Simulation summary

Within rVV10, triclinic H$_2$InI$_3$Br$_2$ in P1, #1 is found to have a ΔH$_f$ of -0.57 eV per atom.

orthorhombic TaNbAsN in Pmm2, #25 was studied in HSE06, where its ΔH$_f$ equals -0.68 eV per atom.

rhombohedral CaAgSCl in R$\bar{3}$m, #166 was studied in r²SCAN+D4 (remark: doubtful: it includes the strain energy of another functional's geometry), where its ΔH$_f$ equals -1.70 eV per atom.

ZrAg2 in I4/mmm was studied in MS2 (remark: doubtful: it includes the strain energy of another functional's geometry), where its ΔH$_f$ equals -0.11 eV per atom.